DFT results

| Formula | Space group | Case | Functional | Remark | Result |
|---|---|---|---|---|---|
| brannerite-type ZnV2O6 | C2/m | - | r²SCAN | doubtful | hole effective mass (harmonic mean over directions) 1.258 m_0 |
| monoclinic ordered GeTe0.5S1.5 | C2 | +1% axial strain in the [010] direction | r²SCAN | doubtful | hole effective mass (harmonic mean over directions) 1.412 m_0 |
| triclinic CsSe3 | P-1 | +2.4% [001] uniaxial strain, lateral dimensions fixed | LDA | - | hole effective mass (harmonic mean over directions) 2.452 m_0 |
| Nb2O5 | Pmma | +2% biaxial strain in the (001) plane, other dimensions held | GGA-PBEsol | - | hole effective mass (harmonic mean over directions) 1.822 m_0; energy difference ΔE with respect to the unstrained lattice 14.04 meV/atom; half-trace of the in-plane stress tensor (compression negative) 9.154 GPa |
| orthorhombic LiMgFeO3 | Imm2 | - | r2SCAN-L | doubtful | hole effective mass (harmonic mean over directions) 1.614 m_0 |
| C8H12S4 | P-1 | - | r2SCAN+D3(BJ) | - | hole effective mass (harmonic mean over directions) 2.006 m_0 |
| ilmenite-type ZnTiO3 | - | +0.5% axial strain in the [0001] direction | LDA | - | hole effective mass (harmonic mean over directions) 1.407 m_0 |
| YAgSe2 | C2/m | on the lattice of YAgS2 | GGA-PBEsol | - | hole effective mass (harmonic mean over directions) 0.325 m_0 |
| trigonal Mg2Hg3ZnS6 | P3m1 | at 1 GPa | r²SCAN | - | hole effective mass (harmonic mean over directions) 0.395 m_0 |
| monoclinic CaZn2S3 | C2/m | - | GGA-PBEsol | - | hole effective mass (harmonic mean over directions) 0.503 m_0; polycrystalline shear modulus in the Voigt-Reuss-Hill approximation 29.67 GPa; aggregate Young's modulus Y (VRH) 79.10 GPa; isotropic Poisson ratio (VRH) 0.333; polycrystalline longitudinal elastic wave velocity v_l 5.360 km s⁻¹ |
| orthorhombic Cs2PdF3Cl | Amm2 | - | vdW-DF2 | doubtful | hole effective mass (harmonic mean over directions) 3.434 m_0 |
| tetragonal LiAgAl2Se4 | I-42m | - | HSE06 | doubtful | hole effective mass (harmonic mean over directions) 0.985 m_0 |
| tetragonal ZrPtO4 | I41md | - | TM | - | hole effective mass (harmonic mean over directions) 1.576 m_0 |
| tetragonal Y2SeO6 | I-42m | - | GGA-PBEsol | doubtful | hole effective mass (harmonic mean over directions) 2.200 m_0 |
| Rb2LaInO4 | P2/m | on the lattice of Rb2LaYO4 | HSE06 | doubtful | hole effective mass (harmonic mean over directions) 1.603 m_0 |
| orthorhombic MgAsF5 | Immm | - | GGA-PBEsol | doubtful | hole effective mass (harmonic mean over directions) 1.940 m_0 |
| Sc2STe2 | Cm | - | r²SCAN | doubtful: the gap is so narrow that the bands may be inverted | hole effective mass (harmonic mean over directions) 0.410 m_0 |
| chalcopyrite CuAlTe2 | - | +3% (001) biaxial strain, out-of-plane dimension fixed | r²SCAN | - | hole effective mass (harmonic mean over directions) 0.305 m_0; energy difference ΔE with respect to the unstrained lattice 17.23 meV/atom; half-trace of the in-plane stress tensor (compression negative) 3.198 GPa |
| triclinic C10H20MgO12 | P-1 | at 0.5 GPa | r²SCAN | doubtful | hole effective mass (harmonic mean over directions) 4.141 m_0 |
| tetragonal ordered In0.2Al0.8As0.8Sb0.2 | I-4m2 | - | SCAN | - | hole effective mass (harmonic mean over directions) 0.210 m_0 |
| monoclinic C3H6MoN2O6 | P21/m | at 4.5 GPa | r²SCAN | doubtful | hole effective mass (harmonic mean over directions) 2.621 m_0 |
| triclinic C12H36Cl12O6S6Tc3 | P-1 | at 3 GPa | rVV10 | doubtful | hole effective mass (harmonic mean over directions) 4.879 m_0 |
| triclinic C10H14N4NiO10 | P-1 | at 6 GPa | r2SCAN+rVV10 | doubtful | hole effective mass (harmonic mean over directions) 7.960 m_0 |
| triclinic C10H7F2N3O | P-1 | at 1 GPa | HSE06+D3 | doubtful | hole effective mass (harmonic mean over directions) 2.065 m_0 |
| triclinic SnHgZn2Te2Se2 | P1 | - | GGA-PBEsol | - | hole effective mass (harmonic mean over directions) 0.518 m_0 |
| hexagonal ordered GaSe0.75S0.25 | P63mc | at 6 GPa | LDA | - | hole effective mass (harmonic mean over directions) 0.219 m_0 |
| orthorhombic Ba3CdO4 | Cmmm | - | GGA-PBEsol | doubtful | hole effective mass (harmonic mean over directions) 0.851 m_0 |
| CsBaBi | P4/nmm | at 3 GPa | SG4 | - | hole effective mass (harmonic mean over directions) 0.527 m_0; elastic stiffness constant C11 29.05 GPa; elastic stiffness constant C12 16.31 GPa; elastic stiffness constant C13 18.76 GPa; elastic stiffness constant C33 35.34 GPa |
| rhombohedral PbZrO3 | R-3 | +1.5% axial strain in the [0001] direction | r²SCAN | - | hole effective mass (harmonic mean over directions) 0.804 m_0; energy difference ΔE with respect to the unstrained lattice -0.054 meV/atom; applied uniaxial stress (σ > 0 for tension) 0.170 GPa |
| trigonal TlMgSbBr6 | P312 | - | r²SCAN | - | hole effective mass (harmonic mean over directions) 1.787 m_0 |
| monoclinic LiFeBr2I2 | C2 | biaxial ε_∥ = -1.5%, (001) plane | HSE06 | - | hole effective mass (harmonic mean over directions) 2.221 m_0; maximum local spin moment 3.960 μ_B; energy difference ΔE with respect to the unstrained lattice 0.577 meV/atom; half-trace of the in-plane stress tensor (compression negative) -0.165 GPa |
| rhombohedral SrLa2SnO6 | R3 | +2% (0001) biaxial strain, out-of-plane dimension fixed | GGA-PBEsol | doubtful | hole effective mass (harmonic mean over directions) 1.740 m_0 |